Calculated properties

HLE16 predicts that C4H7BrINS2 (Cc, no. 9) has a theoretical lowest direct bandgap of 2.639 eV. rev-vdW-DF2 predicts that Nb3VS10 (Pm) (remark: doubtful: the gap is so narrow that the bands may be crossed or inverted) has a theoretical lowest direct bandgap of 0.145 eV. vdW-DF3-opt1 gives CN6O (Pnma, no. 62) (at 4 GPa) a theoretical lowest direct bandgap of 3.304 eV. TM predicts that Sn6H16O4P2 (P-1) (+0.75% biaxial strain in the (100) plane) has a theoretical lowest direct bandgap of 2.810 eV. evGW0@r2SCAN predicts that ScGe2BiTe5 (P3m1, no. 156) has a theoretical lowest direct bandgap of 0.976 eV. DD-r2SCANH predicts that C10H10Fe (P21/c) has a theoretical lowest direct bandgap of 7.193 eV. HSE06+D3 gives Si2H4O2SSe (Pc, no. 7) (at 1 GPa) a theoretical lowest direct bandgap of 4.552 eV and a hole effective mass (harmonic mean over directions) of 2.514 m_e. HSE06 gives MgPbSe2 (I-42d, no. 122) a theoretical lowest direct bandgap of 2.327 eV and a hole effective mass (harmonic mean over directions) of 0.667 m_e. M08-SO predicts that HfSn2PtS8 (P2/m, no. 10) has a theoretical lowest direct bandgap of 3.772 eV. HSE06 gives B6P3AsSb2 (P3m1, no. 156) a theoretical lowest direct bandgap of 1.987 eV. DD-r2SCANH gives CsRbCa2Bi2 (P4mm) a theoretical lowest direct bandgap of 2.049 eV. HSE06 gives Ba3Sn2O7 (Cmmm) (-0.8% biaxial strain in the (100) plane) a theoretical lowest direct bandgap of 3.665 eV.